{"formula": "HfV2N", "sg": "No. 129", "xc": "DFT (r2SCAN)", "DOS within ~0.2 eV of EF [states/eV per atom]": 0.837}
{"formula": "SrMgZnIn2", "sg": "No. 119", "xc": "hybrid DFT (HSE06)", "DOS within ~0.2 eV of EF [states/eV per atom]": 0.404}
{"formula": "TaNi6Sn", "sg": "P4/mmm", "xc": "DFT (LDA)", "DOS within ~0.2 eV of EF [states/eV per atom]": 0.570}
{"formula": "LaPdIn2Si", "sg": "No. 44", "xc": "DFT (PBEsol)", "DOS within ~0.2 eV of EF [states/eV per atom]": 0.262, "arithmetic mean of the Voigt and Reuss shear moduli [GPa]": 39.60, "modulus of elasticity (Hill average) [GPa]": 103.3, "free-carrier plasma energy averaged over all directions [eV]": 3.388, "orientation-averaged ρλ product [10⁻¹⁶ Ω m²]": 27.41, "Poisson's ratio νH in the Hill approximation": 0.304}
{"formula": "HfZr3C", "sg": "Pm-3m", "xc": "SCAN", "DOS within ~0.2 eV of EF [states/eV per atom]": 1.104}
{"formula": "LuMo5", "sg": "P4/mmm", "case": "+1% uniaxial strain along [100]", "xc": "DFT (r2SCAN)", "DOS within ~0.2 eV of EF [states/eV per atom]": 0.730, "strain energy [meV per atom]": 1.521, "uniaxial normal stress (compression negative) [GPa]": 2.894}
{"formula": "NiAg2Sn2", "sg": "No. 187", "case": "lattice fixed to that of NiCu2Sn2", "xc": "hybrid DFT (HSE06)", "DOS within ~0.2 eV of EF [states/eV per atom]": 0.185}
{"formula": "AsCu3", "sg": "No. 221", "case": "pressurized to 3 GPa", "xc": "LDA (VWN)", "DOS within ~0.2 eV of EF [states/eV per atom]": 0.278}